Simulation summary

Calculations on Ru thermal ALD process RuCp2/H2O on Ru(10-15) (doses: 10 Pa for 2 s then 100 Pa for 10 s, with 5 s purges) with a mean-field microkinetic model on rev-vdW-DF2 (worse than guessing on published processes) (remark: this model missed its lab check; every site acts as a step edge in the model; the precursor already loosens a ligand as it lands; the model has no sink for the precursor's carbon, so any that stays limits growth; self-limited growth) yield a net Ru growth per cycle (300 °C) of 2.1 atoms/nm² and a net Ru growth per cycle (400 °C) of 2.8 atoms/nm².